YI$_3$ (yttrium iodide) (space group #148), (0001) surface / r²SCAN+D4 / specific surface energy: 0.07 J/m^2
KIr$_2$Ge$_2$ (potassium iridium germanide) (space group #139), (001) surface / DFT (r2SCAN) / specific surface energy: 0.39 J/m^2
Sr-Ir-Ga compound Sr$_2$Ir$_3$Ga (space group #166), (0001) surface, alternate slab termination / DFT (r2SCAN) / specific surface energy: 0.94 J/m^2
Na-Au compound Na$_2$Au (space group #140), (110) surface / DFT (PBE) / specific surface energy: 0.34 J/m^2
CsAcOs$_4$P$_4$ (cesium actinium osmium phosphide) (space group #123), (001) surface / DFT (PBE) / specific surface energy: 0.26 J/m^2
KTa$_3$SnSb$_4$ (potassium tantalum tin antimonide) (space group #191), (0001) surface / r²SCAN+rVV10 / specific surface energy: 0.19 J/m^2
CrTh$_2$N$_3$ (chromium thorium nitride) (space group #71), (001) surface / r²SCAN+rVV10 / specific surface energy: 1.72 J/m^2
(10$\bar{1}$1)-oriented CaCu5-type ThNi$_5$ surface / DFT (PBE) / specific surface energy: 1.99 J/m^2